{"compound": "amorphous InGaZnO₄", "system": "O atom (bonded to 2 In and 1 Zn; 2.13 Å from the defect) at interstitial H (charge +1; as a hydroxyl; nearest metals Zn at 2.2 Å, Ga at 2.4 Å, In at 2.7 Å, Ga at 2.8 Å and In at 2.9 Å)", "method": "HSE06 on r2SCAN geometries", "remark": "such values missed their lab check; a learned potential made the glass", "¹⁷O C_Q [MHz]": 5.22}
{"compound": "amorphous oxide with a metal composition of In:Ga:Zn = 1:1:2", "system": "O atom (of a hydroxyl; neighbours Zn at 1.97 Å (which has 4 O), In at 2.13 Å (6 O); H at 0.986 Å; 0.99 Å from the defect) at interstitial H (charge +1; as a hydroxyl; nearest metals Zn at 2.6 Å, In at 2.6 Å, In at 2.8 Å, Zn at 2.8 Å and Ga at 3.0 Å)", "method": "r2SCAN meta-GGA", "remark": "such values missed their lab check; a learned potential made the glass", "¹⁷O C_Q [MHz]": 6.58, "asymmetry parameter of the nuclear quadrupole interaction": 0.58}
{"compound": "amorphous oxide with a metal composition of In:Ga:Zn = 4:2:3", "system": "O atom (bonded to 3 In and 1 Zn at 2.05 to 2.38 Å), sample 4, generated by quenching, no defect introduced", "method": "LAK on r2SCAN geometries", "remark": "such values missed their lab check; a learned potential made the glass", "¹⁷O C_Q [MHz]": 2.15}
{"compound": "indium gallium oxide (amorphous, 2 In per 1 Ga)", "system": "O atom (bonded to 3 In and 1 Ga at 1.90 to 2.52 Å), sample 2, generated by quenching, no defect introduced", "method": "r2SCAN with semicore states", "remark": "such values missed their lab check; a learned potential made the glass", "¹⁷O C_Q [MHz]": -2.61}
{"compound": "amorphous In-Ga-Zn oxide (In:Ga:Zn = 5:1:3)", "system": "O atom (bonded to 3 In and 1 Ga; 3.39 Å from the defect) at an O vacancy holding two H (charge +2; as one H on metal and a hydroxyl; the missing O was bonded to 3 In and 1 Zn; nearest metals In at 2.1 Å, In at 2.1 Å, In at 2.6 Å, Zn at 2.7 Å and In at 3.6 Å)", "method": "r2SCAN meta-GGA", "remark": "such values missed their lab check; a learned potential made the glass; includes a lasting rearrangement of the glass", "¹⁷O C_Q [MHz]": 3.00, "asymmetry parameter of the nuclear quadrupole interaction": 0.86}
{"compound": "indium gallium oxide (amorphous, 1 In per 5 Ga)", "system": "O atom (bonded to 3 Ga at 1.89 to 1.97 Å), sample 1, generated by quenching, no defect introduced", "method": "r2SCAN with semicore states", "remark": "such values missed their lab check; a learned potential made the glass", "¹⁷O C_Q [MHz]": 7.24}
{"compound": "gallium zinc oxide (amorphous, 1 Ga per 1 Zn)", "system": "O atom (bonded to 1 Ga and 3 Zn at 1.89 to 2.18 Å), sample 1, generated by quenching, no defect introduced", "method": "r2SCAN with semicore states", "remark": "such values missed their lab check; a learned potential made the glass", "¹⁷O C_Q [MHz]": 3.66}
{"compound": "amorphous In-Zn oxide (In:Zn = 1:5)", "system": "O atom (bonded to 4 Zn at 1.87 to 1.98 Å), defect-free, quenched sample 1", "method": "r2SCAN meta-GGA", "remark": "such values missed their lab check; a learned potential made the glass; the sign means little, as η is near 1", "¹⁷O C_Q [MHz]": -1.38, "asymmetry parameter of the nuclear quadrupole interaction": 0.99}
{"compound": "amorphous In-Ga-Zn oxide (In:Ga:Zn = 1:1:4)", "system": "O atom (bonded to 1 In and 2 Ga; 1.89 Å from the defect) at interstitial H (charge +1; as a hydroxyl; nearest metals Ga at 2.4 Å, Zn at 2.6 Å, In at 2.6 Å, Ga at 3.1 Å and Ga at 3.5 Å)", "method": "LAK on r2SCAN geometries", "remark": "such values missed their lab check; a learned potential made the glass", "¹⁷O C_Q [MHz]": 3.44}
{"compound": "amorphous oxide with a metal composition of In:Ga:Zn = 2:2:1", "system": "O atom (bonded to 2 Ga and 1 Zn; 3.46 Å from the defect) at interstitial H (charge +1; as a hydroxyl; nearest metals Zn at 2.3 Å, In at 2.5 Å, Zn at 2.6 Å, In at 2.6 Å and In at 2.8 Å)", "method": "r2SCAN meta-GGA", "remark": "such values missed their lab check; a learned potential made the glass", "¹⁷O C_Q [MHz]": 5.16, "asymmetry parameter of the nuclear quadrupole interaction": 0.63}
{"compound": "amorphous oxide with a metal composition of In:Ga:Zn = 2:1:1", "system": "O atom (bonded to 2 In and 1 Ga at 1.82 to 2.17 Å) (the lower in coupling of 2 such), sample 5, generated by quenching, no defect introduced", "method": "r2SCAN with semicore states", "remark": "such values missed their lab check; a learned potential made the glass", "¹⁷O C_Q [MHz]": 4.67}
{"compound": "amorphous oxide with a metal composition of In:Ga:Zn = 1:3:2", "system": "O atom (bonded to 1 In, 1 Ga and 1 Zn; 1.78 Å from the defect) at interstitial H (charge -1; as a hydroxyl; nearest metals Ga at 2.4 Å, In at 2.7 Å, In at 2.8 Å, Ga at 3.1 Å and Zn at 3.4 Å)", "method": "HSE06 on r2SCAN geometries", "remark": "such values missed their lab check; a learned potential made the glass; metals trap two of the electrons, and in HSE06 such forms are almost never as stable as charge +1; the sign means little, as η is near 1", "¹⁷O C_Q [MHz]": 3.16}
{"compound": "amorphous oxide with a metal composition of In:Ga:Zn = 2:3:1", "system": "O atom (bonded to 2 In, 1 Ga and 1 Zn at 1.96 to 2.31 Å), sample 2, generated by quenching, no defect introduced", "method": "LAK on r2SCAN geometries", "remark": "such values missed their lab check; a learned potential made the glass", "¹⁷O C_Q [MHz]": 2.87}
{"compound": "amorphous In-Ga-Zn oxide (In:Ga:Zn = 4:1:1)", "system": "O atom (neighbours Ga at 1.88 Å (which has 4 O), Zn at 1.94 Å (4 O), In at 2.22 Å (5 O), In at 2.52 Å (6 O); 2.63 Å from the defect) at an O vacancy holding one H (charge +1; as H on metal; the missing O was bonded to 2 In, 1 Ga and 1 Zn; nearest metals Ga at 2.0 Å, Zn at 2.2 Å, In at 2.4 Å, In at 2.6 Å and In at 2.8 Å)", "method": "LAK on r2SCAN geometries", "remark": "such values missed their lab check; a learned potential made the glass; the sign means little, as η is near 1", "¹⁷O C_Q [MHz]": 3.14, "asymmetry parameter of the nuclear quadrupole interaction": 0.94}
{"compound": "indium gallium oxide (amorphous, 1 In per 2 Ga)", "system": "O atom (bonded to 1 In and 3 Ga; to 1 In and 2 Ga without the defect; 2.47 Å from the defect) at interstitial H (charge -1; as H on metal; nearest metals In at 1.9 Å, In at 1.9 Å, Ga at 2.7 Å, Ga at 2.8 Å and Ga at 3.3 Å)", "method": "r2SCAN meta-GGA", "remark": "such values missed their lab check; a learned potential made the glass; usually not the lowest form at this charge", "¹⁷O C_Q [MHz]": 2.67, "asymmetry parameter of the nuclear quadrupole interaction": 0.80}
{"compound": "indium zinc oxide (amorphous, 1 In per 1 Zn)", "system": "O atom (bonded to 3 In and 1 Zn; 3.41 Å from the defect) at an O vacancy (charge +2; the missing O was bonded to 4 In; nearest metals In at 1.8 Å, In at 2.3 Å, In at 2.7 Å, In at 2.7 Å and In at 3.4 Å)", "method": "LAK on r2SCAN geometries", "remark": "such values missed their lab check; a learned potential made the glass; the structure isn't a minimum in HSE06; includes a lasting rearrangement of the glass", "¹⁷O C_Q [MHz]": -4.08}
{"compound": "amorphous oxide with a metal composition of In:Ga:Zn = 3:1:1", "system": "O atom (bonded to 3 In and 1 Ga; 3.56 Å from the defect) at interstitial H (charge -1; as H on metal; nearest metals In at 1.8 Å, Ga at 1.8 Å, In at 3.1 Å, Ga at 3.1 Å and In at 3.4 Å)", "method": "r2SCAN meta-GGA", "remark": "such values missed their lab check; a learned potential made the glass; usually not the lowest form at this charge", "¹⁷O C_Q [MHz]": 2.81, "asymmetry parameter of the nuclear quadrupole interaction": 0.30}
{"compound": "amorphous In-Ga-Zn oxide (In:Ga:Zn = 1:3:6)", "system": "O atom (bonded to 1 Ga and 3 Zn; 3.18 Å from the defect) at an O vacancy holding one H (charge -1; as H on metal; the missing O was bonded to 1 Ga and 3 Zn; nearest metals Ga at 1.7 Å, Zn at 2.0 Å, Zn at 2.7 Å, Zn at 3.1 Å and Zn at 3.2 Å)", "method": "r2SCAN meta-GGA", "remark": "such values missed their lab check; a learned potential made the glass; it may ionize in a larger cell; metals trap two of the electrons, and in HSE06 such forms are almost never as stable as charge +1", "¹⁷O C_Q [MHz]": -2.52, "asymmetry parameter of the nuclear quadrupole interaction": 0.25}
{"compound": "amorphous In-Zn oxide (In:Zn = 1:3)", "system": "O atom (bonded to 2 In and 2 Zn; 3.15 Å from the defect) at interstitial H (charge -1; as H on metal; nearest metals Zn at 1.7 Å, Zn at 1.7 Å, In at 2.6 Å, Zn at 2.8 Å and Zn at 3.0 Å)", "method": "HSE06 on r2SCAN geometries", "remark": "such values missed their lab check; a learned potential made the glass; usually not the lowest form at this charge; includes a lasting rearrangement of the glass", "¹⁷O C_Q [MHz]": 1.51}
{"compound": "amorphous oxide with a metal composition of In:Ga:Zn = 2:1:2", "system": "O atom (bonded to 1 In and 3 Zn at 1.98 to 2.13 Å), sample 2, generated by quenching, no defect introduced", "method": "LAK on r2SCAN geometries", "remark": "such values missed their lab check; a learned potential made the glass; the sign means little, as η is near 1", "¹⁷O C_Q [MHz]": -2.81}
{"compound": "amorphous oxide with a metal composition of In:Ga:Zn = 1:4:1", "system": "O atom (bonded to 4 Ga; 2.50 Å from the defect) at interstitial H (charge +1; as a hydroxyl; nearest metals Ga at 2.4 Å, Ga at 2.6 Å, In at 2.6 Å, Ga at 2.8 Å and Ga at 2.9 Å)", "method": "HSE06 on r2SCAN geometries", "remark": "such values missed their lab check; a learned potential made the glass; includes a lasting rearrangement of the glass; the sign means little, as η is near 1", "¹⁷O C_Q [MHz]": -3.49}
{"compound": "amorphous In-Zn oxide (In:Zn = 5:1)", "system": "O atom (bonded to 2 In and 2 Zn; 3.27 Å from the defect) at interstitial H (charge -1; as H on metal; nearest metals In at 1.9 Å, In at 2.0 Å, In at 2.2 Å, In at 3.2 Å and Zn at 3.3 Å)", "method": "LAK on r2SCAN geometries", "remark": "such values missed their lab check; a learned potential made the glass; usually not the lowest form at this charge", "¹⁷O C_Q [MHz]": -3.98}
{"compound": "amorphous In₂O₃", "system": "O atom (of a hydroxyl; neighbours In at 2.14 Å (which has 6 O), In at 2.17 Å (6 O), In at 2.20 Å (5 O); H at 1.044 Å; 1.04 Å from the defect) at interstitial H (charge +1; as a hydroxyl; nearest metals In at 2.5 Å, In at 2.6 Å, In at 2.7 Å, In at 2.7 Å and In at 2.7 Å)", "method": "HSE06 on r2SCAN geometries", "remark": "such values missed their lab check; a learned potential made the glass; the sign means little, as η is near 1", "¹⁷O C_Q [MHz]": 2.82, "asymmetry parameter of the nuclear quadrupole interaction": 0.97}
{"compound": "amorphous In-Ga-Zn oxide (In:Ga:Zn = 5:1:6)", "system": "O atom (bonded to 4 Zn; 3.46 Å from the defect) at an O vacancy (charge +2; the missing O was bonded to 2 In and 1 Zn; nearest metals Zn at 2.1 Å, In at 2.4 Å, In at 2.4 Å, Zn at 3.0 Å and In at 3.3 Å)", "method": "r2SCAN meta-GGA", "remark": "such values missed their lab check; a learned potential made the glass; includes a lasting rearrangement of the glass", "¹⁷O C_Q [MHz]": 1.41, "asymmetry parameter of the nuclear quadrupole interaction": 0.73}